DFT results

Compound & Space group & Case & Functional & Remark & Result \\
\hline
Nb5Co4Ge & Cm & - & DFT (r2SCAN) & the magnetic order is undecided & net spin moment 0.33 Bohr magnetons per atom \\
Ga3SbAs2 & C2 & - & r2SCAN+rVV10 & - & mean atomic volume 24.4 Å^3/atom \\
Ta7Bi & Pm-3 & - & DFT (r2SCAN) & - & bulk modulus K 193 GPa \\
hohmannite (Fe2O(SO4)2·8H2O) & P-1 & - & r2SCAN+U+rVV10 & - & E_f -1.28 eV atom⁻¹ \\
SrIn2 & P6_3/mmc & reaction: uptake_N2 & the RPA on a reaction (on r2SCAN's orbitals) & - & RPA-calculated energy liberated on incorporation of N2 0.54 eV per molecule \\
Y3Fe7Os2 & R-3m & - & DFT (r2SCAN) & - & largest atomic magnetic moment 2.79 μB; saturation magnetic polarisation Js 0.00 T; absolute spin polarisation at the Fermi level 0.00 %; magnetic energy difference ΔE = E_other − EFM (lowest-energy other order) -84 meV per magnetic atom \\
Ag2HfTiO5 & P1 & - & DFT (r2SCAN) & - & mean atomic volume 13.5 Å^3/atom \\
RuTcO4 & P21 & - & DFT (r2SCAN) & - & bulk modulus K 215 GPa \\
KBi2ScHfOs2O12 & R3 & - & hybrid DFT (HSE06) & - & largest atomic magnetic moment 1.38 μB; saturation magnetic polarisation Js 0.00 T; magnetic energy difference ΔE = E_other − EFM (lowest-energy other order) -48 meV per magnetic atom \\
Bi2Sn3Te3 & Pm-3m & - & r2SCAN+rVV10 & - & E_f -0.14 eV atom⁻¹ \\
MgHg7Te8 & F-43m & - & HSE06 with spin-orbit coupling & - & bandgap calculated using HSE06 with SOC 0.00 eV; E_inv (HSE06, negative for inverted bands) -0.05 eV \\
MgCN2 & I-42d & - & r2SCAN+rVV10 & - & lowest optical phonon frequency ω_opt(Γ) 79 cm-1; top of the phonon spectrum at Γ with the LO–TO correction applied 2255 cm-1 \\
CoNi3Pt2 & P4/mmm & double counting: fixed, kelvin: 600 & PBEsol+DMFT at 600 K with a fixed double counting & - & percentage of magnetic-ion-derived states at the poorer edge of the DMFT gap Eg, reported as 0 if Eg is zero or set by a wide band 0.00 % \\
AlZr2Se6 & R-3m & - & r2SCAN+rVV10 & the magnetic order is undecided & largest atomic magnetic moment 0.27 μB; saturation magnetic polarisation Js 0.05 T; absolute spin polarisation at the Fermi level 65 %; magnetic energy difference ΔE = E_other − EFM (lowest-energy other order) 0.0 meV per magnetic atom \\
Pt3GeSe5 & Cm & - & r2SCAN+rVV10 & - & E_f -0.42 eV atom⁻¹ \\
Li2FeGe & F-43m & - & DFT (r2SCAN) & - & largest atomic magnetic moment 2.92 μB; saturation magnetic polarisation Js 0.00 T; absolute spin polarisation at the Fermi level 0.00 %; magnetic energy difference ΔE = E_other − EFM (lowest-energy other order) -165 meV per magnetic atom \\
TeS2 & P2_12_12_1 & - & r2SCAN+D4 & - & theoretical smallest direct gap 1.55 eV \\
V6Sn2C & P-3m1 & - & DFT-PBEsol & - & mean atomic volume 13.8 Å^3/atom \\
Pb2Ni2O7 & Fd-3m & - & DFT (r2SCAN) & - & bulk modulus K 189 GPa \\
InPaO4 & C2/c & - & DFT (r2SCAN) & - & D_calc 8.96 g cm⁻³; cohesive energy of the solid 6.33 eV atom⁻¹ \\
W4Fe2Ge & I4/mmm & - & DFT (r2SCAN) & the magnetic order is undecided & net spin moment 0.74 Bohr magnetons per atom \\
Mn4Si3 & P21/c & - & DFT (r2SCAN) & - & net spin moment 1.43 Bohr magnetons per atom \\
Ti2VGa & F-43m & - & DFT (r2SCAN) & - & net spin moment 0.47 Bohr magnetons per atom \\
Ga2GeSb & R3m & spin-unpolarized & r2SCAN+rVV10 & - & D_calc 5.50 g cm⁻³; cohesive energy of the solid 3.26 eV atom⁻¹; total DOS at the Fermi energy 0.118 per eV per atom \\
ordered BaMg1.5Zn0.5P2 & P-3m1 & - & LAK & - & D_calc 3.60 g cm⁻³; signed distance to the hull of all other phases (positive above) 6 meV atom⁻¹ \\
Ni2MoO5 & P-1 & - & r2SCAN+U & - & mean atomic volume 11.7 Å^3/atom \\
FeNi2Ge2 & Cm & - & DFT (r2SCAN) & - & E_f -0.16 eV atom⁻¹ \\
Mn3Co & P4/mmm & - & DFT (r2SCAN) & - & E_f -0.10 eV atom⁻¹ \\
ZrMnPd6(001) surface & P4/mmm & - & DFT (r2SCAN) & - & surface energy σ 1.58 J m⁻² \\
LiMnAs(001) surface & P4/nmm & - & r2SCAN+rVV10 & may be polar & surface energy σ 1.46 J m⁻² \\
Al2ZrS5 & Cmcm & - & r2SCAN+rVV10 & - & theoretical smallest direct gap 0.81 eV \\
MnFeO2(OH) & Pbcn & - & r2SCAN+U+rVV10 & - & D_calc 4.57 g cm⁻³; signed distance to the hull of all other phases (positive above) 42 meV atom⁻¹ \\